Computed values

Crystal & Symmetry & System & measured & Theory & Result \\
\hline
CsTaN2 & I-42d & - & - & r²SCAN & volumetric mass density 6.66 g/cm^3; energy relative to competing phases -250 meV per atom; energy of cohesion 5.68 eV/atom \\
CsCl-type GdAl & - & - & density 5.937 g/cm³ (cubic, X-ray density) & r²SCAN & volumetric mass density 6.37 g/cm^3; energy relative to competing phases 71 meV per atom; energy of cohesion 4.21 eV/atom; DOS at the Fermi level 0.20 per eV per atom \\
cubic Ag8 Al1 Br48 Cs16 Sc7 & Fm$\bar{3}$m & - & - & HSEsol & volumetric mass density 4.64 g/cm^3; energy relative to competing phases 9 meV per atom \\
monoclinic Nb4 O32 Sn1 Sr23 & Cm & spin polarization neglected & - & r²SCAN & volumetric mass density 4.77 g/cm^3; energy of cohesion 5.63 eV/atom \\
Pd15OsSe32 & P-1 & - & - & r²SCAN & volumetric mass density 7.21 g/cm^3; energy relative to competing phases 38 meV per atom; energy of cohesion 3.42 eV/atom; DOS at the Fermi level 0.12 per eV per atom \\
rhombohedral barium manganate(V) (Ba$_3$Mn$_2$O$_8$) & R$\bar{3}$m & - & density 5.25 g/cm³ & r2SCAN+U & volumetric mass density 5.33 g/cm^3; energy relative to competing phases 0 meV per atom \\
orthorhombic Ir1 Sr4 Zn3 & Pmm2 & - & - & GGA-PBEsol & volumetric mass density 5.40 g/cm^3; energy relative to competing phases 27 meV per atom; DOS at the Fermi level 0.63 per eV per atom \\
η-TiNi3 & P63/mmc & - & - & r²SCAN & volumetric mass density 8.18 g/cm^3; energy relative to competing phases -98 meV per atom; energy of cohesion 5.11 eV/atom; DOS at the Fermi level 0.17 per eV per atom \\
tetragonal Ag3 S4 Si1 & I$\bar{4}$2m & - & - & r2SCAN+rVV10 & volumetric mass density 4.66 g/cm^3; energy relative to competing phases 39 meV per atom; energy of cohesion 3.67 eV/atom; DOS at the Fermi level 0.90 per eV per atom \\
Y3HfRh4 & P4/mmm & - & - & r²SCAN & volumetric mass density 9.23 g/cm^3; energy relative to competing phases 6 meV per atom; energy of cohesion 5.95 eV/atom; DOS at the Fermi level 0.50 per eV per atom \\
tetragonal Ge1 Si2 Sn1 & I$\bar{4}$2d & - & - & r²SCAN & volumetric mass density 4.26 g/cm^3; energy relative to competing phases 100 meV per atom; energy of cohesion 4.01 eV/atom \\
orthorhombic Fe6 Ge6 Ho1 & Cmcm & - & - & r²SCAN & volumetric mass density 8.42 g/cm^3; energy relative to competing phases -5 meV per atom; DOS at the Fermi level 0.35 per eV per atom \\
cubic Ca7 F16 Mg1 & F$\bar{4}$3m & spin polarization neglected & - & PBE0 & volumetric mass density 3.15 g/cm^3 \\
tetragonal Hg1 Mg2 Se4 Zn1 & I$\bar{4}$2m & - & - & r²SCAN & volumetric mass density 5.02 g/cm^3; energy relative to competing phases 14 meV per atom; energy of cohesion 2.93 eV/atom \\
Sc4SiTe3 & R-3m & - & - & r2SCAN+rVV10 & volumetric mass density 5.09 g/cm^3; energy relative to competing phases 55 meV per atom; energy of cohesion 4.85 eV/atom; DOS at the Fermi level 0.45 per eV per atom \\
hexagonal C4 Ga3 Hf2 & P6$_3$/mmc & - & - & DFT-LDA & volumetric mass density 9.66 g/cm^3; energy relative to competing phases 291 meV per atom; DOS at the Fermi level 0.11 per eV per atom \\